## LiCu5As2Se8 [P-4]
r2SCAN results
E_form: -0.3 eV per atom

## MgCdZn2Te4 [I-42m]
r2SCAN+rVV10 results
E_form: -0.6 eV per atom

## hafnium nickel silicide HfNi4Si2 [P4_2/mnm]
r2SCAN results
E_form: -0.6 eV per atom

## scandium hafnium nitride ScHf6N8 [Fm-3m]
r2SCAN+rVV10 results
E_form: -2.0 eV per atom

## indium selenide In3Se4 [R-3m]
r2SCAN+rVV10 results
E_form: -0.6 eV per atom

## Ni4CuZnSi7 [Imma]
r2SCAN results
E_form: -0.2 eV per atom

## TaNb11Si11B [Amm2]
r2SCAN results
E_form: -0.6 eV per atom

## niobium carbide (NbC) [P2/m], NSP calculation
r2SCAN results
E_form: -0.4 eV per atom
measured: NbC (Fm-3m): formation enthalpy = -134.9 kJ/mol (298 K)